DFT results

With r2SCAN meta-GGA, we obtain for rhombohedral Ca3Pt7Al2(0001) (R-3m) (Ca-terminated, with 3 Pt beneath) a work function φ of 2.31 eV.
Calculations on hexagonal UCoGa(0001) (P-62m) (U3Co-terminated, with Co2Ga3 beneath) with r2SCAN meta-GGA yield a work function φ of 3.40 eV.
Calculations on tetragonal LuCo2Ge2(001) (I4/mmm) (Ge-terminated, with 2 Co beneath) with r2SCAN meta-GGA yield a work function φ of 4.60 eV.
With r2SCAN meta-GGA, we obtain for the (100) surface of Pr11Ni4In9 (Cmmm) (ending in 2 In (out of Ni2In2) over 2 Pr, Pr, 2 Ni (out of Ni2In2) and 2 In) a work function φ of 3.53 eV.
With r2SCAN meta-GGA, we obtain for tetragonal Ti3Te(100) (I-4) (Ti-terminated, with Te beneath) a work function φ of 3.42 eV.
Calculations on orthorhombic SrAgZn(011) (Imm2) (Sr-terminated, with Zn beneath) with r2SCAN meta-GGA yield a work function φ of 2.47 eV.
Calculations on tetragonal Y2Ni3RhGa4(100) (P-4m2) (YNi2Ga2-terminated, with YNiRhGa2 beneath) with r2SCAN meta-GGA yield a work function φ of 4.07 eV.
With r2SCAN meta-GGA, we obtain for tetragonal Ti2MnCoRh2Ga2(101) (P-4m2) (terminated by half a plane of MnCo, with 2 Ti beneath) a work function φ of 3.88 eV.
With r2SCAN meta-GGA, we obtain for the (10-11) surface of BaPt2O6 (P-31m) (ending in 2 O over Pt) a work function φ of 5.60 eV.
With r2SCAN meta-GGA, we obtain for monoclinic Zr2Ni7(110) (C2/m) (Ni-terminated, with Zr, Ni and Zr beneath) a work function φ of 4.28 eV.
With r2SCAN meta-GGA, we obtain for tetragonal Sc11Si10(001) (I4/mmm) (terminated by half a plane of Sc, with Sc4Si8 beneath) a work function φ of 2.75 eV.
With r2SCAN meta-GGA, we obtain for tetragonal Ca5InAl2(001) (I4/mcm) (terminated by 2 Ca, with CaAl2 beneath) a work function φ of 2.67 eV.
With r2SCAN meta-GGA, we obtain for orthorhombic Cu2Si(110) (Immm) (Cu2Si-terminated, with Cu2Si beneath) a work function φ of 4.65 eV.
Calculations on fluorite-type PtIn2(110) (PtIn2-terminated, with PtIn2 beneath) with r2SCAN meta-GGA yield a work function φ of 4.42 eV.
With r2SCAN meta-GGA, we obtain for o-MgB12C2(010) (terminated by half a plane of Mg, with BC beneath) a work function φ of 4.10 eV.
With r2SCAN meta-GGA, we obtain for tetragonal Sr5Ge3(001) (I4/mcm) (terminated by 2 Sr, with SrGe2 beneath) a work function φ of 2.87 eV.
Calculations on tetragonal Fe3B(101) (I-4) (terminated by half a plane of Fe, with B beneath) with r2SCAN meta-GGA yield a work function φ of 4.25 eV.
With r2SCAN meta-GGA, we obtain for monoclinic In3GaN4(001) (Cm) (terminated by half a plane of In, with In and N beneath) a work function φ of 4.56 eV.
With r2SCAN meta-GGA, we obtain for pyrite-type SiP2(111) (terminated by half a plane of P, with 4 Si beneath) a work function φ of 4.86 eV.
With r2SCAN meta-GGA, we obtain for tetragonal Ti2Bi(101) (I4/mmm) (terminated by half a plane of Bi, with Ti beneath) a work function φ of 4.04 eV.
With r2SCAN meta-GGA, we obtain for the (210) surface of Co2Ge (Pnma) (ending in CoGe over Co) a work function φ of 4.72 eV.
With r2SCAN meta-GGA, we obtain for tetragonal Ce5Tl3(110) (I4/mcm) (terminated by half a plane of Ce2Tl2, with 2 Ce beneath) a work function φ of 3.58 eV.
With r2SCAN meta-GGA, we obtain for hexagonal Ca2NiAl3(0001) (P63/mmc) (terminated by half a plane of Ni, with Ca beneath) a work function φ of 2.10 eV.
Calculations on Heusler Ni2NbAl(100) (NbAl-terminated, with 2 Ni beneath) with r2SCAN meta-GGA yield a work function φ of 4.18 eV.